First-principles data

At the B2GP-PLYP-D3(BJ)//ωB97X-D3(BJ) level, electron-attachment-induced dissociation of gaseous SiF into F⁻ and a neutral silicon atom (remark: not checked against measurements) shows a thermochemical threshold energy at 0 K of 2.68 eV.
According to RPBE//rev-vdW-DF2, the reaction Ru(acac)2(CO)2* → Ru(CH3C(O)CC(CH3)O)(acac)(CO)2* + H* on Ru/Si-terminated CsCl-type RuSi(110) (acac: acetylacetonate) (remark: the reactant is unbound in this method, so this means little) has an activation barrier from the adsorbed reactant of 1.83 eV.
At the PBEsol + Boltzmann transport level, fcc Al(111) with 3.6 O atoms per nm², deposited at random and annealed (mean of 2 samples, 111 Å² surface cell) (remark: the same calculation in r2SCAN missed its lab check; the samples are probably one ordered structure) shows a diffuseness 1 - p of electron scattering (share of drift momentum lost, 0 if specular) of 0.919 and an added resistivity times thickness per surface of a thick film of 8.21 μΩ cm nm.
According to r²SCAN+rVV10//rev-vdW-DF2, Ti(HF)NF adsorbed on the N/Ti-terminated TiN(100) surface (remark: the same calculation in rev-vdW-DF2 missed its lab check; some starts fell apart, so it may be short-lived) has a formation energy (against Ti(s), HF(g), NH3(g) and H2(g)) of -2.65 eV.
At the DFT (r2SCAN) level, an O atom (bonded to 4 In; 2.74 Å from the defect) at an O vacancy holding two H (charge 0; as two H on metals; the missing O was bonded to 4 In; nearest metals In at 1.8 Å, In at 2.4 Å, In at 2.5 Å, In at 3.1 Å and In at 3.7 Å) in amorphous In2O3 (remark: such values missed their lab check; a learned potential made the glass) shows a quadrupole coupling C_Q of ¹⁷O of -1.67 MHz and a field-gradient asymmetry η of 0.56.
According to HSE06 ΔSCF on r²SCAN+rVV10 geometries, a surface Hf atom (bonded to 6 O, and to F of the adsorbate; 1.0 Å below the adsorbate-free surface's top heavy atom; one of 2 alike) beside the adsorbed product of the step MoF6 → MoF5* + F* on bare monoclinic-phase HfO2 (-111) substrate (surface coverage 0.76 nm⁻²) (remark: its lab check passed, but had no case like this; the product may have lower forms; less sure for a transition metal in a compound) has a core-level Hf 4f7/2 binding-energy shift (relative to the substrate's own line) of 0.49 eV.
According to DFT (r2SCAN), Ti on C's site in 4H-SiC (P63mc) (4H polytype, hexagonal (h) C site, charge +2, Ti relaxed off the site, like an interstitial beside a vacancy) has a distance from Ti to C (the 3rd to 4th nearest C among the neighbors of Ti and of its starting site) of 2.43 Å, a stretching force constant between Ti and C (the 3rd to 4th nearest C among the neighbors of Ti and of its starting site) of 1.9 eV/Å², a distance from Ti to Si (the 4th to 5th nearest Si among the neighbors of Ti and of its starting site) of 2.44 Å, a stretching force constant between Ti and Si (the 4th to 5th nearest Si among the neighbors of Ti and of its starting site) of 7.6 eV/Å², a distance from Ti to Si (the 6th nearest Si among the neighbors of Ti and of its starting site) of 3.29 Å and a stretching force constant between Ti and Si (the 6th nearest Si among the neighbors of Ti and of its starting site) of -1.1 eV/Å².
According to harmonic transition-state theory on rev-vdW-DF2, the reaction Al(N(CH3)2)3I* → Al(N(CH3)2)3* + I* on Al/Sc-terminated Al3Sc(111) (remark: this method missed its lab check on barriers) has a log10 of the forward rate constant in s⁻¹ (200 °C) of 10.9, a log10 of the forward rate constant in s⁻¹ (300 °C) of 11.5, a log10 of the forward rate constant in s⁻¹ (400 °C) of 12.0 and a log10 of the backward rate constant in s⁻¹ (300 °C, per site at unit coverages) of 5.6.
At the RPBE//rev-vdW-DF2 level, Si2H6 adsorbed on Ni-terminated δ-Ni2Si(100) (axes b < a < c) (remark: the same calculation in rev-vdW-DF2 missed its lab check on binding energies) shows a harmonic free energy of adsorption at 10 Pa (200 °C) of -0.77 eV, a harmonic free energy of adsorption at 10 Pa (300 °C) of -0.49 eV and a harmonic free energy of adsorption at 10 Pa (400 °C) of -0.21 eV.
At the r²SCAN-D4//ωB97X-D3(BJ) level, gaseous W(CO)4(PH3) (name: tetracarbonyl(phosphine)tungsten) (remark: not checked against measurements) shows a vertical ionization energy of 7.95 eV, an adiabatic ionization energy of 7.87 eV, a vertical electron affinity of 1.66 eV, an adiabatic electron affinity of 1.95 eV and an anion vertical detachment energy of 2.15 eV.
According to r²SCAN with semicore states, a Zn atom (bonded to 4 O at 1.91 to 2.09 Å) in amorphous Ga-Zn oxide (Ga:Zn = 2:1) (defect-free, quenched sample 1) (remark: such values missed their lab check; a learned potential made the glass) has a quadrupole coupling C_Q of ⁶⁷Zn of 27.1 MHz.
At the r²SCAN+rVV10 level, the etch step (*NH)(*O)2SiF + HF(g) + HF(g) → (*O)2SiF2···*NH2 + HF(g) (HF adding across the Si-N back bond, with a second HF as the proton's relay; NH in place of one of the site's O neighbours) on α-cristobalite SiO2(101) with 4.9 single silanols per nm² (1.63 nm² cell) shows a Bader charge of the reacting Si atom at the transition state of 3.34 e and a Bader charge of the reacting N atom at the transition state of -1.76 e.
At the transition-state theory on ωB97M-V//PBE0-D3(BJ) level, the gas-phase reaction SeH(OMe) → Se + MeOH (remark: not checked against measurements; the products need a change of spin) shows a log10 of the high-pressure rate constant in s⁻¹ (200 °C) of -6.0, a log10 of the high-pressure rate constant in s⁻¹ (300 °C) of -2.7 and a log10 of the high-pressure rate constant in s⁻¹ (400 °C) of -0.3.
According to r²SCAN+rVV10, wurtzite GaN with Lu on 33.3% of the cation sites (stress-free, one quasi-random Ga32Lu16N48 cell) (remark: not checked against measurements) has an electromechanical coupling kt² of 10.7 %.
According to hybrid DFT (HSE06), a Zn atom occupying a Ge lattice site (Zn_Ge) in alpha-GeTe (R3m) (remark: a further charge may be stable; this method missed its lab check) has an only stable charge of 0.00 e.
According to r²SCAN+rVV10, a shorted capacitor of tetragonal (P4mm) KNbO3 (001) between TiC(001) electrodes (16 cation planes thick, ending in NbO2 below and KO above, rock-salt TiC strained to fit the film, abrupt single-domain model, polarized toward the top interface, at the interface that the polarization points away from) (remark: not checked against measurements; the electrode is strained by up to 8.1%) has a distance from the film's outermost cations to the electrode's first plane of 2.33 Å, a buckling of the electrode's first plane of 0.24 Å, a Bader charge of the nearer half of the electrode of 0.14 e/nm², a mean Bader charge of the film's outermost O of -1.25 e and a greatest height of the film's O beyond its outermost cations of 0.14 Å.